| formula | space group | system | theory | remark | result |
|---|---|---|---|---|---|
| PbZr3O7 | No. 11 | - | DD-RSH-CAM | - | calculated max. energy gap near EF 5.062 eV; calculated ε(lowest unoccupied) − ε(highest occupied) 5.062 eV |
| TaNb3Sn8 | No. 89 | - | r2SCAN+rVV10 | - | mean density of states in a window of roughly ±0.4 eV centred on EF 0.537 states/eV per atom; excess enthalpy over a mechanical mixture of I4/mcm TaSn2 and I4/mcm NbSn2 -0.770 meV atom⁻¹ |
| Li2Ga22Ge3 | P1 | close pair | DFT (r2SCAN) | doubtful: it includes the strain energy of another functional's geometry | pair interaction energy E_int (negative values indicate attraction) -0.119 eV |
| RuRh4 (10-11) | No. 166 | 4.6 Å slab | DFT (r2SCAN) | - | specific surface energy 2.7 J/m² |
| IrBiSb | No. 14 | - | sX-LDA | - | calculated energy band gap 0.0 eV |
| RbLaSiC4N8 | No. 82 | neutral carbon vacancy, 30-atom supercell | DFT (r2SCAN) | - | calculated max. energy gap near EF 1.632 eV; calculated ε(lowest unoccupied) − ε(highest occupied) 1.632 eV |
| U2Ir2In (100) | No. 127 | 7.6 Å slab | hybrid DFT (HSE06) | - | magnetic moment 1.0 μB per atom |
| NaAuS2O8 | No. 14 | - | hybrid DFT (HSE06) | - | calculated ε(lowest unoccupied) − ε(highest occupied) 3.523 eV |
| Ru2IrCo4 (11-20) | No. 160 | 6.5 Å slab | optPBE-vdW | - | mean density of states in a window of roughly ±0.2 eV centred on EF 1.355 states/eV per atom; degree of spin polarisation around EF -21.01 %; maximum atom-resolved spin moment 1.708 Bohr magnetons |
| Mg4In2AsPN8 | Pm | - | DFT-PBEsol | - | mean electronic dielectric constant ε∞ 5.266; long-wavelength index of refraction (isotropic average) 2.295 |
| Sc10Sb3As3 | P-62m | neutral Sb interstitial, 32-atom cell, from the pure elements | DFT-PBEsol | - | E_form -1.4 eV |
| Sn3S2Se4 | No. 12 | 2D sheet, 1-layer-thick film | HSE06@PBE | - | calculated energy band gap 1.6 eV |
| NiAs-type magnesium telluride | - | rhenium-for-magnesium substitution, 1 in every 18 substituted | DFT (r2SCAN) | - | energy of substitution 4.8 eV |
| CoWP2 | P63/mmc | (11-20) surface, 6.5 Å film | DFT (r2SCAN) | - | mean nearest-neighbor separation 2.221 Å; film thickness measured between the outermost atomic centers 5.515 Å; minimum nearest-neighbour distance 2.112 Å |
| TiCu5 | No. 216 | manganese-for-titanium substitution, 1 in every 4 substituted | DFT-PBEsol | - | mean density of states in a window of roughly ±0.4 eV centred on EF 0.584 states/eV per atom; degree of spin polarisation around EF -0.49 %; maximum atom-resolved spin moment 3.749 Bohr magnetons |
| GaAl2Sb3 | Cc | (010) surface, 19.5 Å film | DFT (r2SCAN) | - | specific surface energy 0.6 J/m² |
| Sc3Pt2Au | P4/mmm | Cu substituting for Pt, 1 in 8 | OFR2 | doubtful: it includes the strain energy of another functional's geometry | energy of substitution 1.7 eV |
| Y2IrRh3Ge4 | No. 115 | neutral yttrium vacancy, 30-atom supercell | DFT-PBEsol | - | mean density of states in a window of roughly ±0.4 eV centred on EF 0.438 states/eV per atom |
| Zr2Ti5N7 | I4/mmm | W substituting for Ti (site 3 of 3), 10% W | DFT (r2SCAN) | - | a-axis length 3.093 Å; cell length c 30.34 Å; average bond length at the dopant site (6 nearest neighbors) 2.169 Å; volume change per atom 0.299 % |
| MnCo | No. 221 | - | LDA (VWN) | - | mean density of states in a window of roughly ±0.4 eV centred on EF 0.987 states/eV per atom; degree of spin polarisation around EF 67.69 %; maximum atom-resolved spin moment 2.672 Bohr magnetons |
| KLi2Sb | - | (010) film, about 14 Å thick (on the ordered crystal's own axes), with In for the outermost Li | HISS+SOC | - | electron affinity 3.3 eV |
| Nb2Mn3Al | P63/mmc | - | SevenNet-0 (machine-learned potential) | - | lowest q = 0 optical phonon frequency ν_opt (minus sign if imaginary) 75.85 cm⁻¹ |
| PdV2Te6 | - | tungsten-for-vanadium substitution in a sheet, 1 in every 6 substituted | hybrid DFT (HSE06) | doubtful: this k-mesh is coarse for a metal | work function Φ 4.8 eV |
| ZrNiGe (10-10) | No. 186 | 3.5 Å slab | DFT-PBEsol | - | work function Φ 4.7 eV |
| Cr2CoB2 | No. 127 | neutral boron vacancy, 40-atom supercell | DFT (r2SCAN) | - | mean radial displacement of the defect's first coordination shell (positive outward) -0.001 Å; largest displacement of a host atom 0.047 Å |
| Rb3LuF6 | No. 12 | - | rev-vdW-DF2 | doubtful: it includes the strain energy of another functional's geometry | formation enthalpy -3.4 eV/atom |
| SnGeSe4 | P-42c | (101) surface, 5.0 Å film | hybrid DFT (HSE06) | - | ionization potential (IP) 6.7 eV |
| NbAu2Ag | P4/mmm | (110) surface, 4.1 Å film | PBEsol+DMFT | - | calculated energy band gap 0.0 eV |
| Ba2PbB6O12 | R-3 | - | hybrid DFT (HSE06) | - | calculated max. energy gap near EF 5.373 eV; calculated ε(lowest unoccupied) − ε(highest occupied) 5.373 eV |
| YNbN2O | No. 26 | - | MACE-MPA-0 (machine-learned potential) | without LO-TO splitting | maximum zone-center phonon frequency (no LO-TO splitting) 687 cm⁻¹ |
| Ti3Pd2 (101) | No. 123 | 11.2 Å slab | DFT-PBEsol | - | specific surface energy 2.3 J/m² |
| TiCo | No. 221 | nickel-for-cobalt substitution, 1 in every 16 substituted | DFT-PBEsol | - | a-axis length 2.942 Å; average bond length at the dopant site (8 nearest neighbors) 2.550 Å; volume change per atom 0.157 % |